diamond (C), complex formed by a substitutional Mg impurity and a substitutional N impurity (Mg_C–N_C), charge 0, spin 1/2, about Cs symmetry, nucleus: C with 4 C at 1.49 to 1.56 Å and 1 Mg at 2.53 Å, 1.49 Å from the atom with the most spin, mean of 2 alike
functional: DD-PBE0 on HSE06 geometries
isotropic HFCC for ¹³C: -15.4 MHz
dipolar ¹³C hyperfine coupling constant T (A∥ = a_iso + 2T): 2.18 MHz
atomic spin population (Voronoi partitioning): 0.007 electrons